DFT results

formula, space group, theory, elastic constant C44 [GPa], Poisson's ratio (Hill average), longitudinal speed of sound in a polycrystal [km/s], transverse speed of sound in a polycrystal [km/s], elastic Debye temperature [K]
ScAlGaN3, P3m1, PET-OMAD-S (machine-learned potential), 120.9, 0.241, 8.846, 5.168, 802.0
ordered In1.5Al0.5O3, R3, SevenNet-0 (machine-learned potential), 59.83, 0.323, 6.167, 3.151, 459.0